First-principles data

With r2SCAN+rVV10, we obtain for the etch step *RuO + *F → RuOF(g) (the Ru is an adatom, and takes F from the terrace) on Ru(0001) with 8.9 F/nm² on the terrace (A = 1.01 nm² per surface cell) (remark: not checked against measurements; the initial surface has a lower form; the open-shell product is less sure) an E_rxn to the isolated products of 3.25 eV.